DFT results

Q: What does PBEsol with a finer k-mesh on r2SCAN+rVV10 geometries give for the TiN/o-Hf0.5Zr0.5O2/TiN stack in short circuit ((001)-oriented Pca2_1 film, Ti-terminated (111) electrodes) (8 cation planes thick, ordered alloy, rock-salt TiN strained to fit the film, abrupt single-domain model, polarization counted from cubic fluorite, polarized from bottom to top, with one O vacancy between cation planes 1 and 2 from the bottom, on a site that is fourfold in the bulk, one per 79 Å², neutral cell) (remark: not checked against measurements; the film became distorted at an interface)?
A: The E_f(vacancy) (vs. O2 at 0 K, uncorrected) is 5.88 eV.

Q: What does r2SCAN+rVV10 give for a (001)-oriented polar orthorhombic Hf0.5Zr0.5O2 film (space group Pca2_1) between two short-circuited RhAl(110) electrodes (8 cation planes thick, ordered alloy, CsCl-type RhAl strained to fit the film, abrupt single-domain model, polarization counted from cubic fluorite, polarized from bottom to top, with one O vacancy in the outermost layer at the bottom interface, one per 79 Å², neutral cell) (remark: not checked against measurements)?
A: The E_f(vacancy) (vs. O2 at 0 K, uncorrected) is 3.60 eV, the Bader electron transfer ΔN (defect → bottom-electrode atoms) is 1.11 and the electron donation from the defect to the top electrode (TE) atoms by Bader partitioning is 0.01.

Task: estimate the LDA on r2SCAN+rVV10 geometries result for a zero-bias MIM junction of FE HfO2(111) (Pca2_1) with Ru(0001) on both sides (6 cation planes thick, hcp Ru strained to fit the film, abrupt single-domain model, polarization counted from cubic fluorite, polarized from bottom to top, with one O vacancy in the outermost layer at the top interface, one per 45 Å², neutral cell) (remark: not checked against measurements).
Answer: E_f(vacancy) (vs. O2 at 0 K, uncorrected) 4.27 eV

Q: What does PBEsol on r2SCAN+rVV10 geometries give for a zero-bias MIM junction of FE Hf0.5Zr0.5O2(001) (Pca2_1) with Mo(110) on both sides (8 cation planes thick, ordered alloy, bcc Mo strained to fit the film, abrupt single-domain model, polarization counted from cubic fluorite, polarized from bottom to top, with one O vacancy between cation planes 6 and 7 from the bottom, on a site that is threefold in the bulk, one per 79 Å², neutral cell) (remark: not checked against measurements)?
A: The E_f(vacancy) (vs. O2 at 0 K, uncorrected) is 6.36 eV.

Q: What does r2SCAN+rVV10 give for a short-circuited CoSi2(001)/Hf0.5Zr0.5O2(001)/CoSi2(001) capacitor with a ferroelectric Pca2_1 film and Co-terminated electrodes (8 cation planes thick, ordered alloy, fluorite-type CoSi2 strained to fit the film, abrupt single-domain model, polarization counted from cubic fluorite, polarized from bottom to top, with one O vacancy in the outermost layer at the top interface, one per 53 Å², neutral cell) (remark: not checked against measurements; the electrode is strained by up to 5.1%)?
A: The E_f(vacancy) (vs. O2 at 0 K, uncorrected) is 5.12 eV, the Bader electron transfer ΔN (defect → bottom-electrode atoms) is 0.06 and the electron donation from the defect to the top electrode (TE) atoms by Bader partitioning is 0.76.

Task: estimate the spin-polarized r2SCAN+rVV10 on geometries relaxed without spin result for a shorted capacitor of polar (Pca21) Hf0.5Zr0.5O2 (001) between O-ended RuO2(100) electrodes (8 cation planes thick, ordered alloy, rutile RuO2 strained to fit the film, abrupt single-domain model, polarization counted from cubic fluorite, polarized from bottom to top, with one O vacancy in the outermost layer at the top interface, one per 79 Å², neutral cell) (remark: not checked against measurements; an energy is sensitive to spin; the film became distorted at an interface).
Answer: E_f(vacancy) (vs. O2 at 0 K, uncorrected) 3.19 eV

Task: estimate the RPBE on r2SCAN+rVV10 geometries result for a shorted capacitor of polar (Pca21) Hf0.5Zr0.5O2 (111) between Ru(0001) electrodes (6 cation planes thick, ordered alloy, hcp Ru strained to fit the film, abrupt single-domain model, polarization counted from cubic fluorite, polarized from bottom to top, with one O vacancy just above cation plane 5 from the bottom (by its place in the cubic fluorite), on a site that is threefold in the bulk, one per 45 Å², neutral cell) (remark: not checked against measurements).
Answer: E_f(vacancy) (vs. O2 at 0 K, uncorrected) 4.93 eV

Q: What does PBEsol with a finer k-mesh on r2SCAN+rVV10 geometries give for a Pca2_1 Hf0.5Zr0.5O2(111) ferroelectric capacitor with Rh(111) electrodes under short-circuit boundary conditions (6 cation planes thick, ordered alloy, fcc Rh strained to fit the film, abrupt single-domain model, polarization counted from cubic fluorite, polarized from bottom to top, with one O vacancy just under cation plane 3 from the bottom (by its place in the cubic fluorite), on a site that is fourfold in the bulk, one per 45 Å², neutral cell) (remark: not checked against measurements)?
A: The E_f(vacancy) (vs. O2 at 0 K, uncorrected) is 5.98 eV.

Q: What does r2SCAN+rVV10 give for a (001)-oriented polar orthorhombic Hf0.5Zr0.5O2 film (space group Pca2_1) between two short-circuited IrAl(110) electrodes (8 cation planes thick, ordered alloy, CsCl-type IrAl strained to fit the film, abrupt single-domain model, polarization counted from cubic fluorite, polarized from bottom to top, with one O vacancy in the outermost layer at the top interface, one per 79 Å², neutral cell) (remark: not checked against measurements)?
A: The E_f(vacancy) (vs. O2 at 0 K, uncorrected) is 3.92 eV, the Bader electron transfer ΔN (defect → bottom-electrode atoms) is 0.02 and the electron donation from the defect to the top electrode (TE) atoms by Bader partitioning is 0.90.

Q: What does PBEsol with a finer k-mesh on r2SCAN+rVV10 geometries give for a Pca2_1 Hf0.5Zr0.5O2(111) ferroelectric capacitor with Pt(111) electrodes under short-circuit boundary conditions (6 cation planes thick, ordered alloy, fcc Pt strained to fit the film, abrupt single-domain model, polarization counted from cubic fluorite, polarized from bottom to top, with one O vacancy just under cation plane 2 from the bottom (by its place in the cubic fluorite), on a site that is threefold in the bulk, one per 45 Å², neutral cell) (remark: not checked against measurements; an electrode reconstructed; the defect is spread over several sites)?
A: The E_f(vacancy) (vs. O2 at 0 K, uncorrected) is 3.59 eV.

Task: estimate the PBEsol with a finer k-mesh on r2SCAN+rVV10 geometries result for a (001)-oriented polar orthorhombic Hf0.5Zr0.5O2 film (space group Pca2_1) between two short-circuited RuAl(110) electrodes (8 cation planes thick, ordered alloy, CsCl-type RuAl strained to fit the film, abrupt single-domain model, polarization counted from cubic fluorite, polarized from bottom to top, with one O vacancy in the outermost layer at the top interface, one per 79 Å², neutral cell) (remark: not checked against measurements).
Answer: E_f(vacancy) (vs. O2 at 0 K, uncorrected) 3.62 eV

Q: What does RPBE on r2SCAN+rVV10 geometries give for a shorted capacitor of polar (Pca21) Hf0.5Zr0.5O2 (001) between Ta-ended TaN(111) electrodes (8 cation planes thick, ordered alloy, rock-salt TaN strained to fit the film, abrupt single-domain model, polarization counted from cubic fluorite, polarized from bottom to top, with one O vacancy in the outermost layer at the bottom interface, one per 79 Å², neutral cell) (remark: not checked against measurements; an electrode reconstructed; includes a change in the film far from the defect; includes the electrode's rearranging)?
A: The E_f(vacancy) (vs. O2 at 0 K, uncorrected) is 4.15 eV.